DFT results

diamond-cubic Ge (Fd-3m), N–H complex (N_Ge–H_i), at the measured lattice, charge 0, atom: Ge with 1 N at 2.08 Å and 3 Ge at 2.43 to 2.51 Å, 2.1 Å from the defect by PBEsol ΔSCF on r²SCAN geometries (remark: such values missed their lab check; one k-point can split like atoms by about 0.3 eV; less sure, as charge may have moved towards the hole) → Ge 2p core-level shift relative to the perfect crystal 0.47 eV